Computed values

At the hybrid DFT (HSE06) level, interstitial tantalum diffusion in ZnS (zinc(II) sulfide) (space group F4̄3m) (zinc-blende, q=+2, unpaired electrons: 3) (remark: If the spin changes on the way, to 1 unpaired electrons, the barrier in r2SCAN could be as low as 1.21 eV; If the spin changes on the way, to 1 unpaired electrons, the barrier in HSE06 could be as low as 1.48 eV) shows a migration barrier for 3D diffusion of 1.66 eV.